Compound & Symmetry & Case & Functional & Remark & Axial part (A∥ − A$_{iso}$)/2 of the niobium-93 hyperfine tensor [MHz] \\
\hline
monoclinic HfO$_{2}$ & P2$_{1}$/c, monoclinic & Si$_\text{Hf}$-Nb$_\text{Hf}$ pair, charge 0, spin 1/2, about C1 symmetry, nucleus: Nb with 7 O at 2.01 to 2.27 Å, part of the defect and with the most spin & DD-PBE0 on HSE06 geometries & transition-metal guests' couplings missed their lab check; the orbital term is left out, and may be large & -105 \\
monoclinic ZrO$_{2}$ & P2$_{1}$/c, monoclinic & Vac$_\text{O}$-Nb$_\text{Zr}$ pair, charge +2, spin 1/2, on the O site with 3 Zr at a mean 2.09 Å, about C1 symmetry, nucleus: Nb with 6 O at 1.93 to 2.24 Å, part of the defect and with the most spin & r2SCAN on HSE06 geometries & transition-metal guests' couplings missed their lab check; the orbital term is left out, and may be large; in a test radical the isotropic part was over 25% off the all-electron value & -75.6 \\